Calculations on an In atom (bonded to 6 O at 2.03 to 2.52 Å) in In-Ga-O in the amorphous phase (In:Ga at. ratio 3:1) (defect-free quenched configuration #8) with r2SCAN with semicore states (remark: such values missed their lab check, which had only other elements; a learned potential made the glass) yield a QCC C_Q for In-115 of -389 MHz. Calculations on an In atom (bonded to 6 O at 2.08 to 2.51 Å) in In-Zn-O in the amorphous phase (In:Zn at. ratio 2:1) (defect-free quenched configuration #6) with r2SCAN with semicore states (remark: such values missed their lab check, which had only other elements; a learned potential made the glass) yield a QCC C_Q for In-115 of -339 MHz. With DFT-r2SCAN, we obtain for an In atom (bonded to 6 O; 3.51 Å from the defect) at an O vacancy holding one H (charge +1; as H on metal; the missing O was bonded to 3 In and 1 Zn; nearest metals In at 2.1 Å, In at 2.2 Å, Zn at 2.2 Å, In at 2.4 Å and Ga at 2.9 Å) in amorphous indium gallium zinc oxide with an atomic ratio of In:Ga:Zn = 3:1:1 (remark: such values missed their lab check, which had only other elements; a learned potential made the glass) a QCC C_Q for In-115 of -189 MHz and an asymmetry ηQ of the quadrupole coupling tensor of 0.25. Calculations on an In atom (bonded to 6 O; 3.96 Å from the defect) at two interstitial H from a split H2 (charge 0; as one H on metal and a hydroxyl; the metals nearest to either H are Zn at 1.6 Å, In at 2.7 Å, In at 2.8 Å, Zn at 2.8 Å and In at 3.1 Å) in amorphous indium gallium zinc oxide with an atomic ratio of In:Ga:Zn = 2:1:2 with LAK on r2SCAN geometries (remark: such values missed their lab check, which had only other elements; a learned potential made the glass) yield a QCC C_Q for In-115 of -163 MHz. Calculations on an In atom (bonded to 6 O at 2.08 to 2.47 Å) in In-Zn-O in the amorphous phase (In:Zn at. ratio 1:1) (defect-free quenched configuration #5) with LAK on r2SCAN geometries (remark: such values missed their lab check, which had only other elements; a learned potential made the glass) yield a QCC C_Q for In-115 of 231 MHz. Calculations on an In atom (bonded to 5 O at 2.04 to 2.45 Å) in In-Ga-O in the amorphous phase (In:Ga at. ratio 2:1) (defect-free quenched configuration #6) with r2SCAN with semicore states (remark: such values missed their lab check, which had only other elements; a learned potential made the glass) yield a QCC C_Q for In-115 of 220 MHz. Calculations on an In atom (bonded to 5 O and 1 H; to 6 O without the defect; 2.31 Å from the defect) at an O vacancy holding one H (charge +1; as H on metal; the missing O was bonded to 2 In and 2 Ga; nearest metals Ga at 1.9 Å, Ga at 2.4 Å, In at 2.4 Å, In at 2.8 Å and In at 3.4 Å) in amorphous indium gallium zinc oxide with an atomic ratio of In:Ga:Zn = 2:3:1 with DFT-r2SCAN (remark: such values missed their lab check, which had only other elements; a learned potential made the glass) yield a QCC C_Q for In-115 of 154 MHz and an asymmetry ηQ of the quadrupole coupling tensor of 0.56. With DFT-r2SCAN, we obtain for an In atom (bonded to 6 O; 3.95 Å from the defect) at an O vacancy holding one H (charge +1; as H on metal; the missing O was bonded to 2 In and 2 Zn; nearest metals Zn at 2.0 Å, In at 2.1 Å, In at 2.4 Å, Zn at 2.5 Å and Zn at 3.5 Å) in amorphous In-Ga-Zn oxide (In:Ga:Zn = 2:1:3) (remark: such values missed their lab check, which had only other elements; a learned potential made the glass) a QCC C_Q for In-115 of 144 MHz and an asymmetry ηQ of the quadrupole coupling tensor of 0.41. Calculations on an In atom (bonded to 5 O; to 6 O without the defect; 2.47 Å from the defect) at an O vacancy (charge +2; the missing O was bonded to 1 In and 3 Zn; nearest metals Zn at 1.8 Å, In at 2.5 Å, Zn at 2.5 Å, Zn at 2.6 Å and In at 3.3 Å) in In-Zn-O in the amorphous phase (In:Zn at. ratio 1:2) with HSE06 on r2SCAN geometries (remark: such values missed their lab check, which had only other elements; a learned potential made the glass; includes a lasting rearrangement of the glass) yield a QCC C_Q for In-115 of 85 MHz. Calculations on an In atom (with a share of the trapped electrons; neighbours O at 2.10, 2.15, 2.20 and 2.30 Å; nearest metal In at 2.84 Å; 2.21 Å from the defect) at an O vacancy holding one H (charge -1; as H on metal; the missing O was bonded to 1 In, 1 Ga and 1 Zn; nearest metals Zn at 1.9 Å, Ga at 1.9 Å, In at 2.2 Å, Ga at 3.2 Å and In at 3.7 Å) in amorphous indium gallium zinc oxide with an atomic ratio of In:Ga:Zn = 3:2:1 with DFT-r2SCAN (remark: such values missed their lab check, which had only other elements; a learned potential made the glass; metals trap two of the electrons, and in HSE06 such forms are almost never as stable as charge +1) yield a QCC C_Q for In-115 of -303 MHz and an asymmetry ηQ of the quadrupole coupling tensor of 0.88. Calculations on an In atom (bonded to 5 O; 3.86 Å from the defect) at an O vacancy (charge +2; the missing O was bonded to 3 In and 1 Ga; nearest metals In at 2.4 Å, In at 2.5 Å, Ga at 2.6 Å, In at 2.8 Å and Zn at 3.4 Å) in amorphous indium gallium zinc oxide with an atomic ratio of In:Ga:Zn = 5:1:6 with LAK on r2SCAN geometries (remark: such values missed their lab check, which had only other elements; a learned potential made the glass; the sign means little, as η is near 1) yield a QCC C_Q for In-115 of -247 MHz. Calculations on an In atom (bonded to 5 O; 3.65 Å from the defect) at two interstitial H from a split H2 (charge 0; as one H on metal and a hydroxyl; the metals nearest to either H are Zn at 1.6 Å, Ga at 2.4 Å, Zn at 2.5 Å, Ga at 2.6 Å and Zn at 2.7 Å) in low-density amorphous InGaZnO4 (5.53 g/cm³) with DFT-r2SCAN (remark: such values missed their lab check, which had only other elements; a learned potential made the glass) yield a QCC C_Q for In-115 of 122 MHz and an asymmetry ηQ of the quadrupole coupling tensor of 0.46. With LAK on r2SCAN geometries, we obtain for an In atom (bonded to 6 O at 2.08 to 2.23 Å) in amorphous In-Ga-Zn oxide (In:Ga:Zn = 4:1:1) (defect-free, quenched sample 5) (remark: such values missed their lab check, which had only other elements; a learned potential made the glass) a QCC C_Q for In-115 of 176 MHz. With LAK on r2SCAN geometries, we obtain for an In atom (bonded to 6 O; 2.48 Å from the defect) at interstitial H (charge +1; as a hydroxyl; nearest metals Zn at 2.4 Å, In at 2.5 Å, Zn at 2.5 Å, In at 2.6 Å and Zn at 2.7 Å) in amorphous indium gallium zinc oxide with an atomic ratio of In:Ga:Zn = 1:1:4 (remark: such values missed their lab check, which had only other elements; a learned potential made the glass; includes a lasting rearrangement of the glass) a QCC C_Q for In-115 of 248 MHz. With DFT-r2SCAN, we obtain for an In atom (with a share of the trapped electrons; neighbours O at 2.11, 2.19 and 2.24 Å; nearest metal Ga at 2.62 Å; 1.77 Å from the defect) at an O vacancy holding one H (charge -1; as H on metal; the missing O was bonded to 2 In and 1 Ga; nearest metals Ga at 1.5 Å, In at 1.8 Å, In at 2.3 Å, Ga at 3.0 Å and Ga at 3.3 Å) in In-Ga-O in the amorphous phase (In:Ga at. ratio 1:1) (remark: such values missed their lab check, which had only other elements; a learned potential made the glass; it may ionize in a larger cell; metals trap two of the electrons, and in HSE06 such forms are almost never as stable as charge +1) a QCC C_Q for In-115 of -323 MHz and an asymmetry ηQ of the quadrupole coupling tensor of 0.41. Calculations on an In atom (bonded to 6 O; 3.73 Å from the defect) at an O vacancy (charge +2; the missing O was bonded to 3 In; nearest metals In at 2.0 Å, In at 2.1 Å, In at 2.2 Å, In at 3.4 Å and In at 3.6 Å) in amorphous In2O3 with HSE06 on r2SCAN geometries (remark: such values missed their lab check, which had only other elements; a learned potential made the glass) yield a QCC C_Q for In-115 of -238 MHz. Calculations on an In atom (bonded to 6 O at 2.02 to 2.39 Å) in In-Ga-O in the amorphous phase (In:Ga at. ratio 1:2) (defect-free quenched configuration #5) with r2SCAN with semicore states (remark: such values missed their lab check, which had only other elements; a learned potential made the glass; the sign means little, as η is near 1) yield a QCC C_Q for In-115 of 333 MHz. With HSE06 on r2SCAN geometries, we obtain for an In atom (neighbours O at 2.14, 2.17, 2.24, 2.25 and 2.40 Å; H at 1.72 Å; nearest metal Ga at 3.11 Å; 1.72 Å from the defect) at interstitial H (charge -1; as H on metal; nearest metals In at 1.7 Å, Ga at 2.3 Å, Ga at 2.7 Å, Ga at 2.9 Å and Ga at 3.0 Å) in In-Ga-O in the amorphous phase (In:Ga at. ratio 1:5) (remark: such values missed their lab check, which had only other elements; a learned potential made the glass; usually not the lowest form at this charge; includes a lasting rearrangement of the glass) a QCC C_Q for In-115 of -429 MHz and an asymmetry ηQ of the quadrupole coupling tensor of 0.67. Calculations on an In atom (bonded to 5 O at 2.10 to 2.21 Å) (the higher in coupling of 2 such) in amorphous indium gallium zinc oxide with an atomic ratio of In:Ga:Zn = 10:1:1 (defect-free quenched configuration #7) with LAK on r2SCAN geometries (remark: such values missed their lab check, which had only other elements; a learned potential made the glass) yield a QCC C_Q for In-115 of 266 MHz. Calculations on an In atom (bonded to 4 O; to 5 O without the defect; 2.41 Å from the defect) at an O vacancy holding one H (charge +1; as H on metal; the missing O was bonded to 2 In and 2 Zn; nearest metals Zn at 1.9 Å, Zn at 2.2 Å, In at 2.4 Å, In at 2.4 Å and Zn at 3.1 Å) in amorphous In-Zn oxide (In:Zn = 1:3) with LAK on r2SCAN geometries (remark: such values missed their lab check, which had only other elements; a learned potential made the glass) yield a QCC C_Q for In-115 of 185 MHz. With LAK on r2SCAN geometries, we obtain for an In atom (with a share of the trapped electrons; neighbours O at 2.07, 2.26 and 2.28 Å; nearest metal In at 2.93 Å; 2.61 Å from the defect) at interstitial H (charge -1; as a hydroxyl; nearest metals In at 2.6 Å, In at 2.6 Å, In at 2.7 Å, Zn at 2.9 Å and In at 2.9 Å) in In-Zn-O in the amorphous phase (In:Zn at. ratio 5:1) (remark: such values missed their lab check, which had only other elements; a learned potential made the glass; it may ionize in a larger cell; metals trap two of the electrons, and in HSE06 such forms are almost never as stable as charge +1; includes a lasting rearrangement of the glass) a QCC C_Q for In-115 of -435 MHz and an asymmetry ηQ of the quadrupole coupling tensor of 0.53. Calculations on an In atom (bonded to 6 O; 3.95 Å from the defect) at an O vacancy holding one H (charge +1; as H on metal; the missing O was bonded to 3 Ga; nearest metals Ga at 1.7 Å, Ga at 1.9 Å, Ga at 2.4 Å, Ga at 3.6 Å and Ga at 3.8 Å) in amorphous In-Ga-Zn oxide (In:Ga:Zn = 1:4:1) with LAK on r2SCAN geometries (remark: such values missed their lab check, which had only other elements; a learned potential made the glass) yield a QCC C_Q for In-115 of 194 MHz. Calculations on an In atom (bonded to 5 O at 2.08 to 2.28 Å) in amorphous In-Ga-Zn oxide (In:Ga:Zn = 1:3:6) (defect-free, quenched sample 8) with LAK on r2SCAN geometries (remark: such values missed their lab check, which had only other elements; a learned potential made the glass) yield a QCC C_Q for In-115 of 99 MHz. Calculations on an In atom (bonded to 6 O at 2.12 to 2.34 Å) in amorphous In-Ga-Zn oxide (In:Ga:Zn = 2:1:1) (defect-free, quenched sample 8) with LAK on r2SCAN geometries (remark: such values missed their lab check, which had only other elements; a learned potential made the glass) yield a QCC C_Q for In-115 of 200 MHz.